Calculated properties

[ωB97M-V/SMD//B3LYP-D4] the second transition state in the aqueous cleavage of the Zn-O bond of Zn(OH)(H2O)2-OIn(OH)2(H2O) (a cluster model of an oxide of In, Ga, Zn or Sn, such as IGZO or ITO) by F⁻, 3 further explicit waters, etchant at 1 mol/L, a path on which the metal first binds the new group; at this point: Zn-O breaks: Zn-O Wiberg bond order (bond to the leaving group) = 0.04
[LAK on r2SCAN geometries] non-crystalline In–Ga–Zn oxide with [In]:[Ga]:[Zn] = 3:2:1, Zn atom (bonded to 4 O; 3.73 Å from the defect) at an O vacancy with two H 2.1 and 4.1 Å away (charge +2; as one H on metal and a hydroxyl; the missing O was bonded to 1 In and 2 Ga; the metals nearest to the vacant site are Ga at 2.4 Å, In at 2.5 Å, Ga at 2.6 Å, In at 3.2 Å and In at 3.3 Å) (remark: such values missed their lab check; a learned potential made the glass): quadrupole coupling C_Q of ⁶⁷Zn = -20.0 MHz
[RPBE + Boltzmann transport] In₄NiCa (No. 63) (remark: the same calculation in r2SCAN missed its lab check): phonon-limited resistivity at 295 K (along a) = 12.7 μΩ cm, phonon-limited resistivity at 295 K (along b) = 22.5 μΩ cm, phonon-limited resistivity at 295 K (along c) = 18.2 μΩ cm, phonon-limited resistivity at 295 K (averaged over directions) = 16.8 μΩ cm
[RPBE//rev-vdW-DF2] reaction CH₃CH(CH₃)OH* → CH₃CH(CH₂)OH* + H* on Ru(0001) precovered with 1.3 DMPD per nm², 1.59 nm² cell, dmpd: 2,4-dimethylpentadienyl (remark: the reactant is unbound in this method, so this means little): activation barrier from the adsorbed reactant = 1.10 eV
[LC-ωPBE-D3(BJ)/SMD//B3LYP-D4] Si-Si bond cleavage in Si(SiH₃)(OH)₂-SiH₃ (a cluster model of silicon) by OH⁻ in aqueous solution, 1 extra explicit H2O, etchant concentration 1 mol/L, stepwise via adduct (remark: this method missed its lab check; with so few waters the barrier may be far off): Gibbs energy barrier at 25 °C (largest rise from the reactants or any minimum reached first) = 41.9 kJ/mol, log10 of the Eyring rate per bond in s⁻¹ (25 °C, 1 mol/L of etchant) = 5.5
[hybrid DFT (HSE06)] ordered Hf₀.₅Zr₀.₅O₂ (No. 7), La_Zr-La_Hf associate, polar orthorhombic phase, Hf and Zr in alternate (001) planes, charge -1, spin 1/2, about C1 symmetry, nucleus: O with 2 Hf at 2.07 to 2.11 Å and 1 Zr at 2.16 Å, 2.68 Å from the atom with the most spin (remark: this charge is never the stable one; the defect's images may have set the spin's place): isotropic ¹⁷O hyperfine coupling a = -6.13 MHz, axial ¹⁷O hyperfine coupling b (A∥ = a + 2b) = -6.24 MHz, quadrupole coupling eQVzz/h of ¹⁷O = 1.17 MHz, field-gradient asymmetry η = 0.68, net spin on the atom (in its Voronoi cell) = 0.035 electrons, net s spin on the atom (in its PAW sphere) = 0.001 electrons
[rev-vdW-DF2] the reaction CH3C(C)C(CH)CH3* → CH3C(C)C(C)CH3* + H* on Al/Ru-terminated RuAl(110): C-H distance in the transition state (breaking bond) = 1.54 Å, magnitude of the transition state's imaginary frequency (rigid slab) = 771 cm-1, net Bader charge on the adsorbate in the transition state = -1.46 e, zero-point correction to the forward barrier = -0.11 eV
[DFT (r2SCAN)] amorphous In-Zn oxide (In:Zn = 1:5), O atom (bonded to 1 In and 3 Zn; to 1 In and 4 Zn without the defect; 3.26 Å from the defect) at interstitial H (charge -1; as a hydroxyl; nearest metals Zn at 2.3 Å, Zn at 2.3 Å, Zn at 2.6 Å, In at 2.6 Å and In at 2.6 Å) (remark: such values missed their lab check; a learned potential made the glass; metals trap two of the electrons, and in HSE06 such forms are almost never as stable as charge +1): quadrupole coupling C_Q of ¹⁷O = -2.64 MHz, field-gradient asymmetry η = 0.64
[DD-PBE0 on HSE06 geometries] m-zirconium oxide, Sr_Zr-N_O associate, charge +2, spin 1/2, on the O site with 3 Zr at a mean 2.09 Å, about C1 symmetry, nucleus: Zr with 6 O at 2.07 to 2.20 Å and 1 N at 2.41 Å, 2.41 Å from the atom with the most spin (remark: the isotropic part lacks core polarization): axial ⁹¹Zr hyperfine coupling b (A∥ = a + 2b) = 0.67 MHz
[LAK on r2SCAN geometries] non-crystalline In–Ga–Zn oxide with [In]:[Ga]:[Zn] = 10:1:1, H on metal at interstitial H (charge -1) (remark: such values missed their lab check, which had only other elements; a learned potential made the glass; some sites aren't minima in HSE06; some sites include a lasting rearrangement of the glass; most sites probably have a lower form): size of the quadrupole coupling C_Q of ²H (mean over the 3 sites where it's bonded to 1 In and 1 Zn) = 0.052 MHz
[rev-vdW-DF2//r2SCAN+rVV10] otherwise clean AlN(10-10) surface, reaction In(CH3)2* → InCH3* + CH3* (decomposition of an adsorbed fragment; the group's CH3 moves to a surface Al atom that is three or more bonds from its site, and its In atom bonds to a surface N atom that is two bonds from its site) at two bonded surface atoms (Al-H and N-In(CH3)2), cell area 1.23 nm² (remark: not checked against measurements): reaction energy = -0.28 eV, reaction energy (to the product, at the best site found) = -0.41 eV
[rev-vdW-DF2] SiO₂(101) (α-cristobalite, 4.9 single silanols/nm²), band of the Si-O stretch of OH bonded to Si (mixed with the motion of the slab's own bonds; one mode per cell) at the reacting site before the step O-HfCl3* + H2Se → O-HfCl2(SeH)* + HCl (earlier: HfCl4 binds at O-H and loses Cl as HCl), 1.6 nm² surface cell (remark: not checked against measurements): infrared intensity (per cell, field normal to the surface) = 1.2 km/mol
[ωB97X-D3(BJ)] gas-phase protolysis Ti(N(CH3)2)4 + CH3CH(CH3)OH → Ti(CH3CH(CH3)O)(N(CH3)2)3 + HN(CH3)2: Ti-N distance (reacting bond in the first reactant) = 1.90 Å, Ti-N Mayer bond order (reacting bond in the first reactant) = 0.96, Hirshfeld charge on the Ti in the first reactant = 0.51 e, H-O distance (reacting bond in the second reactant) = 0.96 Å, H-O Mayer bond order (reacting bond in the second reactant) = 0.98
[RPBE at r2SCAN's lattice] zinc blende gallium(III) phosphide, O_P-N_P associate, defect charge 0, Cs point symmetry: mean distance from O to 3 Ga neighbours (for the defect's O, 64-site cell, one k-point) = 2.038 Å, mean distance from N to 4 Ga neighbours (for the defect's N, 64-site cell, one k-point) = 2.059 Å
[RPBE//r2SCAN+rVV10] O-precovered W(110) (0.5 ML, 3-fold hollows, 2×1 overlayer), reaction NH3 → NH2* + H* (dissociative adsorption), 1.13 nm² supercell (remark: r2SCAN+rVV10 missed its lab check on barriers): activation barrier (from the adsorbed state) = 1.21 eV, transition-state energy (relative to the separated reactants) = 0.68 eV, reverse barrier = 1.50 eV
[hybrid DFT (HSE06)] 4H-carborundum, point defect Mo_Si, 4H polytype, charge -1, spin 3/2, on the quasi-cubic site of Si, about Cs symmetry, nucleus: Si with 4 C at 1.83 to 1.89 Å, 3.12 Å from the atom with the most spin, mean of 2 alike: net spin on the atom (in its Voronoi cell) = 0.036 electrons, net s spin on the atom (in its PAW sphere) = 0.004 electrons, net p spin on the atom (in its PAW sphere) = 0.008 electrons, net d spin on the atom (in its PAW sphere) = 0.006 electrons
[optB88-vdW//rev-vdW-DF2] SiH₃Cl on the PF₃-modified CoSi₂(111) slab (silicon termination, initial PF₃ surface density 1.8 per nm²), supercell area of 1.12 nm² (remark: the same calculation in rev-vdW-DF2 missed its lab check on clean surfaces): adsorption energy (negative if bound) = -0.44 eV, change in adsorption energy from the clean surface (positive if weaker) = -0.08 eV
[r2SCAN-D4//ωB97X-D3(BJ)] the gas-phase protolysis Ru(C2H5)Cp(CO)2 + PH3 → Ru(C2H5)(PH2)(CO)2 + CpH (remark: the same calculation in ωB97M-V missed its lab check on transition metals' reaction enthalpies): reaction enthalpy at 298 K = 155.2 kJ/mol
[DD-PBE0 on HSE06 geometries] h-boron nitride, C_N-Be_B associate, at the measured lattice, charge 0, spin 1, about C2v symmetry, nucleus: Be with 2 N at 1.51 Å and 1 C at 1.76 Å, part of the defect, 1.76 Å from the atom with the most spin (remark: the ground state is unsure): isotropic ⁹Be hyperfine coupling a = -5.61 MHz, axial ⁹Be hyperfine coupling b (A∥ = a + 2b) = -3.07 MHz, quadrupole coupling eQVzz/h of ⁹Be = -2.72 MHz, net spin on the atom (in its Voronoi cell) = 0.180 electrons
[DFT (PBEsol)] C diffusion along the coincidence interface of Rh(111) with N-terminated wurtzite AlN(000-1), periodic interface cell with 4:3 surface cells, 30° between the lattices, AlN strain -0.1% × -0.1% (remark: the same calculation in r2SCAN missed its lab check; an idealized interface): energy of the substitutional C above the most stable state of C there = 0.64 eV, energy of the interstitial C above the most stable state of C there = 0.00 eV
[rev-vdW-DF2] CH3 adsorbed on Mo(110) precovered with 1.1 PhMe per nm², supercell area of 1.75 nm² (remark: this method missed its lab check on clean surfaces): adsorption energy (negative if bound) = -2.66 eV
[r2SCAN+rVV10] hydroxylated m-HfO₂(-111) with terminal and bridging OH coverages of 2.3 and 2.3 nm⁻², C atom (in a molecule with no bond to the surface; bonded to 2 H and 2 C; one of 2 alike) of intact adsorbed Ru(EtCp)2, at a coverage of 0.76/nm²: shortest bond length C-H = 1.09 Å, longest bond length C-H = 1.10 Å, shortest bond length C-C = 1.50 Å, longest bond length C-C = 1.53 Å, height above the adsorbate-free surface's top heavy atom = 3.4 Å
[r2SCAN-D4//ωB97X-D3(BJ)] gas-phase dissociative ionization e⁻ + Sc(NH2)(NEtMe)2 → Sc(NEtMe)2⁺ (rearranged) + NH2 + 2 e⁻ (remark: not checked against measurements): thermochemical threshold energy at 0 K = 8.92 eV
[RPBE] interphase-boundary diffusion of S along coincidence-matched Cu(111)/N-terminated WC-prototype TaN(0001), periodic interface cell with 4:3 surface cells, 30° between the lattices, TaN strain -0.6% × -0.6% (remark: the same calculation in r2SCAN missed its lab check; an idealized interface): energy of the substitutional S above the most stable state of S there = 0.11 eV, energy of the pair of substitutional S and a vacancy on Cu sites above the most stable state of S there = 0.00 eV
[LAK ΔSCF on r2SCAN geometries] non-crystalline In–Ga–Zn oxide with [In]:[Ga]:[Zn] = 2:3:1, Ga atom (neighbours O at 1.85, 1.87, 2.15 and 2.16 Å; H at 1.58 Å; nearest metal In at 3.29 Å; 1.58 Å from the defect) at an O vacancy holding two H (charge +2; as one H on metal and a hydroxyl; the missing O was bonded to 2 In and 2 Ga; nearest metals Ga at 1.9 Å, Ga at 2.4 Å, In at 2.5 Å, In at 3.0 Å and In at 3.4 Å) (remark: not checked against measurements; a learned potential made the glass; without the cell's charged background, about 0.2 eV higher per unit of positive charge): core-level Ga 2p binding-energy shift (relative to its element's mean in the defect-free film) = 0.16 eV
[RPBE] Ga dangling bond back-bonded to three N atoms near the interface of SiO₂ on the polar faces of GaN, 0.7 Å into the GaN from interface 1, the Ga face, (0001), of GaN against SiO2, total charge 0, reaction: among the atoms of Ga-H + HCl, a step that breaks Ga-H and O-H and forms Ga-Cl and H-H (remark: one path at one site in one model; not checked against measurements): reaction energy (final less initial state) = -0.08 eV
[DFT (r2SCAN)] gallia (No. 12), brittle cleavage on a (100) plane containing an interstitial hydrogen layer, β-Ga2O3 prototype (b shortest, a longest, β = 104°), H density 5.64 per nm² = 1 per in-plane primitive cell, neutral cell, interplanar spacing at the cut 1.83 Å, symmetric O termination: rigid separation energy (at a rigid opening of 0.25 Å) = 0.139 J/m², rigid separation energy (at a rigid opening of 0.34 Å) = 0.220 J/m², rigid separation energy (at a rigid opening of 0.45 Å) = 0.318 J/m², rigid separation energy (at a rigid opening of 0.65 Å) = 0.480 J/m², rigid separation energy (at a rigid opening of 0.9 Å) = 0.645 J/m², rigid separation energy (at a rigid opening of 1.4 Å) = 0.865 J/m²
[harmonic transition-state theory on optB88-vdW//rev-vdW-DF2] surface reaction CH₃CHCH₂(ads) → CH₃CHCH(ads) + H(ads) on ScSi(010) with mixed Sc/Si termination (c < a < b) (remark: the same calculation in rev-vdW-DF2 missed its lab check on barriers): log10 of the forward rate constant in s⁻¹ (200 °C) = 6.2, log10 of the forward rate constant in s⁻¹ (300 °C) = 7.5, log10 of the forward rate constant in s⁻¹ (400 °C) = 8.5, log10 of the backward rate constant in s⁻¹ (300 °C, per site at unit coverages) = 5.4, log10 of the reaction probability per collision from the gas (300 °C) = -2.0
[HISS] Si substituting for Al near the a-Al₂O₃/a-SiO₂ interface, 0.1 Å into the amorphous Al2O3 from interface 2, at a site bonded to 4 O, Fermi level at the VBM of amorphous Al2O3, against Si and fcc Al (remark: one site in one model; includes a wider rearrangement of the stack; not converged with the cell's size; a hybrid's energy for a metal is a doubtful reference; not checked against measurements): formation energy (charge -1) = 7.60 eV
[hybrid DFT (HSE06)] carbon interstitial near the interface of nitrided SiO₂ on polar 4H-SiC surfaces, 0.6 Å into the amorphous SiO2 from interface 2, the C face, (000-1), of 4H-SiC against nitrided SiO2, bonded to 1 C + 3 Si at charge +2, bonded to 1 C + 2 Si at charge -4 (remark: one site in one model; one charge is only metastable; includes a wider rearrangement of the stack; its rebonding leaves an atom further out short of a bond; the defect moves or rebonds away from this site; not converged with the cell's size; this method missed its lab check; includes rebonding): mass-weighted displacement ΔQ between the charge states (-1/-3) = 15.5 amu^½ Å
[DFT (r2SCAN)] copper (No. 225), (100) cleavage with Zr replacing Cu atoms at the fracture plane, zirconium sheet concentration 3.92/nm², equivalent to 1 in every 4 primitive planar cells, neutral supercell, to be split at an interlayer distance of 1.79 Å, Zr in the still intact crystal: Bader charge of Zr = 1.45 e, shortest Zr-Cu distance = 2.527 Å, expansion normal to the sheet = 0.38 Å
[HSE06 ΔSCF on r2SCAN+rVV10 geometries] bare, unpassivated amorphous Al₂O₃, C atom (in C2H5O; bonded to 3 H and C) of reacted EtOH (split into C2H5O (on Al) and H (on O)), at a coverage of 0.90/nm² (remark: one small patch, and a learned potential made the glass; other products may be lower): core-level C 1s binding energy (from the vacuum level of the adsorbate-free surface, calibrated to one measured line) = 289.95 eV